DFT results

PbTiAs2O8 (space group C2/m) | TASK (remark: doubtful) | effective mass of electrons 1.42 m_0
NiSiS (space group Pca2_1) | hybrid DFT (HSE06) | effective mass of electrons 0.92 m_0
CsSnSbBr6 (space group P312) | DFT-PBEsol | effective mass of electrons 0.64 m_0
In2Si4O11 (space group P-1) | rev-vdW-DF2 | effective mass of electrons 0.57 m_0